[RPBE] a single Ru adatom on one layer of pseudomorphic Ni on Ru(0001) (remark: the same calculation in r2SCAN+rVV10 missed its lab check on metal adatoms; the adatom is metastable, as it's lower once it enters or rearranges the surface; it's partly embedded in the top layer; the added element's arrangement is assumed): adatom binding energy relative to the free atom (negative = bound) = -4.136 eV
[RPBE] Si adatom on Cu(111) (remark: not checked against measurements): adatom binding energy relative to the free atom (negative = bound) = -3.463 eV